Simulation summary

oxygen atom at a regular site near the amorphous SiO2/amorphous InGaZnO4 interface, structural model 2, 1.7 Å into the amorphous SiO2 from interface 1, total charge +1, reaction: O-H → H on another O, sought towards the channel's middle; HSE06 + transition-state theory with a kT/h prefactor (remark: one path at one site in one model; not checked against measurements); base-10 logarithm of the reverse rate constant (s⁻¹) including zero-point energy at 125 °C: -1.2; base-10 logarithm of the reverse rate constant (s⁻¹) including zero-point energy at 400 °C: 4.8